Calculations on Al3As4Ga [P-43m] with PBE yield a maximum phonon frequency at Γ (simulation cell) of 362.9 cm⁻¹ and an energy of mixing ΔE_mix (reference states: AlAs and GaAs, both in space group F-43m) of 2.634 meV/atom. With PBEsol, we obtain for the (100) surface plane of AgCuIn4 [I422] (6.8 Å thick layer) an E_vac − EF of 4.20 eV. Calculations on AlB2Ga2P5 [R3m] with PBE+D3(BJ) yield a calculated band gap of 0.74 eV. With PBE0, we obtain for HfO6PbSrTi [Pmmm] a calculated band gap of 4.31 eV. Calculations on the (10-10) surface plane of InN (15.5 Å thick layer) with optB88-vdW (remark: doubtful: it includes the strain energy of another functional's geometry) yield a γ_surf of 1.43 J m⁻². With LDA, we obtain for a Nb_Ti center in MoSe4Ti [P-6m2] (25% Nb doping) a density of states N(E) averaged over approximately EF ± 0.4 eV of 0.373 states/eV per atom. With RPBE, we obtain for the (100) surface of Nb2VN3 [Pmn21] (7.3 Å film) an E_vac − EF of 3.86 eV. Calculations on O8SiTiZn4 [F-43m] with PBEsol yield a heat of formation of -2.05 eV atom⁻¹. Calculations on Ge6S4Se2Sn3Te3 [Cm] with PET-OMAD-S (machine-learned potential) yield a volume of 23.7 Å^3/atom. With HSE06, we obtain for an ultrathin sheet of GeS2Sb2Te2 [R3m] (1-layer-thick film) a calculated band gap of 0.28 eV. With PBE, we obtain for As4Be3La2 [P-6m2] a density of states N(E) averaged over approximately EF ± 0.4 eV of 0.209 states/eV per atom. Calculations on GeSi3 [P-4m2] with PBE0@PBE yield a calculated largest energy gap near the Fermi level of 1.496 eV and a calculated highest occupied to lowest unoccupied eigenvalue gap of 1.496 eV.